[GGA-PBEsol] delafossite CuAlO2 [R-3m, rhombohedral], substitutional Fe impurity at the Cu site, 25% Fe: net spin magnetization integrated over the cell = 3 μB, maximum local spin moment = 2.619 μB
[N12] Ga3N2As [P63mc, hexagonal], substitutional Mn impurity at the Ga site (next to 4 N), 1 in 24 (remark: doubtful: the moment doesn't fit the electron count, so bands are partly filled on this k-mesh): net spin magnetization integrated over the cell = 4.393 μB, maximum local spin moment = 4.149 μB
[HSE] Cd3ZnS3Te [P3m1, trigonal], substitutional Ga impurity at the Zn site, 1 in 4 (remark: doubtful): net spin magnetization integrated over the cell = 0.500 μB, maximum local spin moment = 0.168 μB
[N12] NaBiZr2O6 [R3, rhombohedral], substitutional N impurity at the O site (4-fold site), 1 in 18: net spin magnetization integrated over the cell = 1 μB, maximum local spin moment = 0.595 μB
[r2SCAN+rVV10] RbCdCrCl6 [P312, trigonal], substitutional Ti impurity at the Cr site, 1 in 6: net spin magnetization integrated over the cell = 16 μB, maximum local spin moment = 2.820 μB
[GGA-PBEsol] K2PbCr2O8 [R-3m], neutral Pb-on-Cr antisite, 26-atom cell: net spin magnetization integrated over the cell = 2 μB, maximum local spin moment = 0.372 μB
[vdW-DF2] CsKCl2F2 [I4mm, tetragonal], neutral Cs monovacancy, 30-atom cell: net spin magnetization integrated over the cell = 0.984 μB, maximum local spin moment = 0.101 μB
[r²SCAN] zircon-type LuVO4 [I41/amd, tetragonal], substitutional Er impurity at the vanadium site, 1 in 6: net spin magnetization integrated over the cell = 4.998 μB, maximum local spin moment = 3.105 μB